First-principles data

According to GLLB-SC, tetragonal ordered Hf0.25Ti0.25Zr0.5O2 in I-42m (uniaxial [001] strain of -1.5%) has a theoretical E_g of 5.7 eV.